crystal & case & theory & remark & A$_{iso}$(²⁹Si) [MHz] & A$_{dip}$(²⁹Si) (A∥ = A$_{iso}$ + 2A_dip) [MHz] \\
\hline
4H-silicon carbide & carbon self-interstitial paired with a vanadium-for-silicon substitution, 4H polytype, charge 0, spin 1/2, on the quasi-cubic site of Si, about Cs symmetry, nucleus: Si with 4 C at 1.84 to 1.90 Å, 3.13 Å from the atom with the most spin, mean of 2 alike & r²SCAN on HSE06 geometries & the isotropic part lacks core polarization & -16.5 & -0.77 \\